DFT results

Within SG4, V₅TiSb₂ (P4̄m2, no. 115) is found to have a volume per atom of 14.9 Å³/atom.
VSiGe (P3₂12, no. 153) was studied in DFT-r2SCAN, where its volume per atom equals 13.4 Å³/atom.
Within DFT-PBEsol, Pd₃Mo (P6₃/mmc, no. 194) is found to have a volume per atom of 14.6 Å³/atom.
Zn₂CdSeTe₂ (P2, no. 3) (+1.2% uniaxial strain along [010]) was studied in DFT (LDA), where its volume per atom equals 24.7 Å³/atom.